Computed values

the gas-phase reaction La(OMe)3 + H2O → La(OH)(OMe)2 + MeOH was studied in ωB97M(2)//PBE0-D3(BJ) (remark: not checked against measurements; the saddle lies below the separated products; the reactants first form a complex; the barrier from the reactants' complex may be much higher), where its enthalpy of activation at 298 K (one step, relative to separated reactants) equals -63.4 kJ mol⁻¹. the Σ31 (7-32)[11-2] symmetric tilt grain boundary in bcc W was studied in RPBE (remark: the same calculation in r2SCAN missed its lab check), where its GB energy equals 2.414 J m-2. Within r2SCAN+rVV10, the reaction O-H* + Ru(EtCp)2 → O-Ru(EtCp)* + EtCpH (Ru(EtCp)2 = bis(ethylcyclopentadienyl)ruthenium) at a full inhibitor layer of (dimethylamino)trimethylsilane (bound by SiMe3(NMe2) + H* → SiC3H9* + C2H7N; 2.5 per nm²) on α-cristobalite SiO$_{2}$(101) surface with a single-silanol density of 4.9 nm⁻² (1.63 nm² cell) is found to have a reacting H–C bond distance at the saddle point of 1.15 Å, a reacting Ru–O bond distance at the saddle point of 2.68 Å, a reacting O–H bond distance at the saddle point of 1.68 Å, a smallest of 5 reacting Ru–C interatomic distances at the saddle point of 2.17 Å and a longest of 5 reacting Ru–C distances in the TS geometry of 2.41 Å. Within harmonic transition-state theory on RPBE//rev-vdW-DF2, the reaction Al(CH3)* + H* → Al* + CH4* on Al-terminated γ-TiAl(110) is found to have a base-10 logarithm of the per-site forward rate constant in s⁻¹ at 200 °C and unit coverages of -10.6, a base-10 logarithm of the per-site forward rate constant in s⁻¹ at 300 °C and unit coverages of -6.5, a base-10 logarithm of the per-site forward rate constant in s⁻¹ at 400 °C and unit coverages of -3.6 and a log10 k$_{b}$ (s⁻¹ per site, unit coverages) at 300 °C of -1.1.